Calculations on Au$_4$Cu$_3$Mg$_2$ (space group C2/m, no. 12) with r2SCAN meta-GGA yield a Cu 3d orbital occupancy per atom of 9.8, a centre of gravity of the occupied Cu 3d states with respect to the Fermi energy of -2.67 eV, an Au 5d orbital occupancy per atom of 9.8 and a centre of gravity of the occupied Au 5d states with respect to the Fermi energy of -5.09 eV.
Calculations on SrGaNbO5 (space group C2/c) with r2SCAN meta-GGA yield a V/N of 14 Å³/atom.
Calculations on CeIS (space group Pbca, no. 61) with HSE06 hybrid DFT yield a calculated energy gap of 2.8 eV.
With r2SCAN+rVV10, we obtain for Au$_2$S$_2$Sr (space group I4$_1$/amd, no. 141) a strontium electric field gradient (V$_{zz}$) of 0.41 ×10²¹ V/m², an EFG asymmetry (Sr) of 0.00, a modulus of the strontium nuclear quadrupole coupling e²Qq/h of 3.05 MHz, a position of the highest-frequency peak in the strontium NQR spectrum of 0.508 MHz, a sulfur electric field gradient (V$_{zz}$) of -8.56 ×10²¹ V/m² and an EFG asymmetry (S) of 0.15.